Simulation summary

| compound | space group | method | result |
|---|---|---|---|
| Mn2ZrNbO8 | Cmmm | r2SCAN+U | imaginary dielectric function ε_2 (interband only) at 0.5 eV 0.00; imaginary dielectric function ε_2 (interband only) at 0.75 eV 0.00; imaginary dielectric function ε_2 (interband only) at 1 eV 0.07; imaginary dielectric function ε_2 (interband only) at 1.25 eV 0.12; imaginary dielectric function ε_2 (interband only) at 1.5 eV 0.07; imaginary dielectric function ε_2 (interband only) at 2 eV 0.61 |
| Pd5Al3 | Pbam | r²SCAN | average atomic basin volume of palladium from Bader analysis 19.0 Å³; average atomic basin volume of aluminum from Bader analysis 6.4 Å³ |
| MgHfPt2 | P4/mmm | r²SCAN | unscreened intraband plasma energy 6.66 eV; minimum Drude plasma frequency over polarization directions 6.43 eV; lowest plasmon frequency 12.70 eV; −ε′/ε″ (633 nm) 0.51; solar absorptivity of the opaque material 35 %; T_lum (film thickness 10 nm) 40 % |
| Ta4MoIr5 | P4/mmm | r²SCAN | bulk resistivity times mean free path along the axis where the product is largest 10.1 ×10⁻¹⁶ Ω m² |